DFT results

Within HSE06 on r²SCAN geometries, Sb_In at the (111) CTB in indium monoarsenide in F-43m, no. 216 (rotation-type twin, total supercell charge 0) (remark: not checked against measurements) is found to have a segregation energy at the site closest to the fault plane (negative = bound) of -0.027 eV and a minimum segregation energy among sites near the fault, negative if attractive of -0.061 eV. Within PBEsol on r²SCAN geometries, substitutional Y on the Al site at the (11-20) prismatic stacking fault in aluminium nitride in P6$_{3}$mc, no. 186 (fault vector 1/2[1-101], defect charge q = 0) (remark: not checked against measurements) is found to have a segregation energy at the site closest to the fault plane (negative = bound) of -0.489 eV. Mo substituting for Al at the (110) antiphase boundary in nickel monoaluminide in Pm-3m, no. 221 (1/2[1-11] shift, after a sideways translation away from the ideal geometry) was studied in PBEsol on r²SCAN geometries (remark: not checked against measurements), where its segregation energy at the site closest to the fault plane (negative = bound) equals -0.341 eV. Within HSE06 on r²SCAN geometries (VASP), Se substituting for P at the (110) antiphase boundary in gallium monophosphide in F-43m, no. 216 (with an in-plane translation away from the ideal structure, q = +1) (remark: not checked against measurements) is found to have a segregation energy at the site closest to the fault plane (negative = bound) of 0.523 eV and a minimum segregation energy among sites near the fault, negative if attractive of -0.010 eV. Substitutional Ta on the Cu site at the (111) extrinsic stacking fault in copper in Fm-3m, no. 225 was studied in RPBE on r²SCAN geometries (remark: not checked against measurements), where its segregation energy at the site closest to the fault plane (negative = bound) equals -0.028 eV. Within r2SCAN, Ti on W's site at the stacking fault on (110) in WSi2 in I4/mmm (with a shift of 1/4[1-11]) (remark: not checked against measurements) is found to have a segregation energy at the site closest to the fault plane (negative = bound) of -0.344 eV. the Si-terminated IrSi(011) surface with one Si atom at 2.7 Å depth replaced by Ta (lattice constants ordered b < a < c) was studied in BEEF-vdW on rescaled rev-vdW-DF2 geometries (remark: the same calculation in rev-vdW-DF2 missed its lab check on pure metals; a whole plane shifted sideways, so it may depend on the slab's size; reference state: a whole plane shifted sideways, so it may depend on the slab's size), where its seg. energy (ref. like site at depth 4.5 Å, negative favors this site) equals -0.47 eV. Si substituting for P at the (110) antiphase boundary in indium monophosphide in F-43m, no. 216 (with an in-plane translation away from the ideal structure, q = -1) was studied in PBEsol on r²SCAN geometries (remark: not checked against measurements; the reference site may not be converged), where its segregation energy at the site closest to the fault plane (negative = bound) equals -0.483 eV. Sc on W's site at the top of the slip by 1/2[11-1] on (112) in W in Im-3m was studied in PBEsol on r²SCAN geometries (remark: not checked against measurements), where its segregation energy at the site closest to the fault plane (negative = bound) equals -0.210 eV. Si on As's site at the coherent twin boundary on (111) in BAs in F-43m (a rotation twin, charge -1) was studied in PBEsol on rescaled r²SCAN geometries (VASP) (remark: not checked against measurements; uncertain by about 0.005 eV from the potential step across the fault), where its dopant segregation energy at the site closest to the fault plane, taken from the side of the polar fault with the lower dopant energy, negative values meaning segregation is favored equals 0.007 eV and its minimum segregation energy over sites near the planar fault, for the side of the polar fault on which the defect has the lower energy, negative if bound to the fault equals -0.008 eV. Within HSE06 on r²SCAN geometries, Cl on Te's site at the intrinsic stacking fault on (111) in CdTe in F-43m (charge +1) (remark: not checked against measurements) is found to have a dopant segregation energy at the site closest to the fault plane, taken from the side of the polar fault with the lower dopant energy, negative values meaning segregation is favored of -0.007 eV and a minimum segregation energy over sites near the planar fault, for the side of the polar fault on which the defect has the lower energy, negative if bound to the fault of -0.011 eV. Mo_Ru at the unstable stacking fault (USF) of the [001](110) slip system in ruthenium monoaluminide in Pm-3m, no. 221 was studied in RPBE on r²SCAN geometries (remark: not checked against measurements; the straight path's top, though a path that relaxes sideways is lower), where its segregation energy at the site closest to the fault plane (negative = bound) equals -0.332 eV. Sc replacing Mo at the peak of the γ-surface path for a 1/2[11-1] displacement on (112) in molybdenum in Im-3m, no. 229 was studied in PBEsol on r²SCAN geometries (remark: not checked against measurements; the reference site may not be converged), where its segregation energy at the site closest to the fault plane (negative = bound) equals -0.212 eV. Within PBEsol on r²SCAN geometries, interstitial H at the coherent twin boundary on (112) in Ta in Im-3m (after sliding sideways from the ideal structure) (remark: not checked against measurements) is found to have a defect–fault interaction energy at the energetically preferred fault site, negative if attractive of 0.030 eV and a minimum segregation energy among sites near the fault, negative if attractive of 0.039 eV. Within r2SCAN, an interstitial H atom at the (11-20) PSF in zinc monoxide in P6$_{3}$mc, no. 186 (fault vector 1/2[1-101], defect charge q = +1) (remark: not checked against measurements) is found to have a defect–fault interaction energy at the energetically preferred fault site, negative if attractive of -0.672 eV. Within r2SCAN, Si_C at the (111) CTB in carborundum in F-43m, no. 216 (rotation-type twin, total supercell charge 0) (remark: not checked against measurements) is found to have a segregation energy at the site closest to the fault plane (negative = bound) of 0.002 eV, a minimum segregation energy among sites near the fault, negative if attractive of -0.025 eV and a Δγ per 1% of sites (dilute random solution estimate) of 0.9 mJ/m². Within r2SCAN, substitutional Mg on the Ga site at the (0001) extrinsic stacking fault in gallium mononitride in P6$_{3}$mc, no. 186 (in the q = -1 charge state) (remark: not checked against measurements) is found to have a dopant segregation energy at the site closest to the fault plane, taken from the side of the polar fault with the lower dopant energy, negative values meaning segregation is favored of 0.244 eV and a minimum segregation energy over sites near the planar fault, for the side of the polar fault on which the defect has the lower energy, negative if bound to the fault of 0.059 eV. Te substituting for Sb at an intrinsic stacking fault (ISF) on (111) in aluminium antimonide in F-43m, no. 216 (in the q = +1 charge state) was studied in PBEsol on rescaled r²SCAN geometries (VASP) (remark: not checked against measurements; uncertain by about 0.005 eV from the potential step across the fault), where its dopant segregation energy at the site closest to the fault plane, taken from the side of the polar fault with the lower dopant energy, negative values meaning segregation is favored equals -0.007 eV. P on Ru's site at the coherent twin boundary on (111) in Ru in Fm-3m was studied in r2SCAN (remark: not checked against measurements; the reference site may not be converged), where its segregation energy at the site closest to the fault plane (negative = bound) equals 0.085 eV and its minimum segregation energy among sites near the fault, negative if attractive equals -0.004 eV. Co replacing Nb at the peak of the γ-surface path for a 1/2[1-11] displacement on (110) in columbium in Im-3m, no. 229 was studied in r2SCAN (remark: not checked against measurements), where its segregation energy at the site closest to the fault plane (negative = bound) equals 0.056 eV, its minimum segregation energy among sites near the fault, negative if attractive equals 0.008 eV and its Δγ per 1% of sites (dilute random solution estimate) equals 5.0 mJ/m². Within rev-vdW-DF2, substitutional B at the Si site 0.6 Å below the Co/Si-terminated CoSi(100) surface (remark: this method missed its lab check on pure metals) is found to have a seg. energy (ref. like site at depth 4.4 Å, negative favors this site) of 0.19 eV. (0001) intrinsic stacking fault of type I2 with an He interstitial in osmium in P6$_{3}$/mmc, no. 194 was studied in r2SCAN (remark: not checked against measurements), where its defect–fault interaction energy at the energetically preferred fault site, negative if attractive equals -0.529 eV. F_Se at the (111) CTB in zinc monoselenide in F-43m, no. 216 (rotation-type twin, total supercell charge +1) was studied in PBEsol on r²SCAN geometries (remark: not checked against measurements), where its dopant segregation energy at the site closest to the fault plane, taken from the side of the polar fault with the lower dopant energy, negative values meaning segregation is favored equals -0.022 eV. Within r2SCAN, Mo on Au's site at the top of the slip by 1/6[11-2] on (111) in Au in Fm-3m (remark: not checked against measurements) is found to have a segregation energy at the site closest to the fault plane (negative = bound) of 0.088 eV, a minimum segregation energy among sites near the fault, negative if attractive of 0.007 eV and a Δγ per 1% of sites (dilute random solution estimate) of 4.9 mJ/m².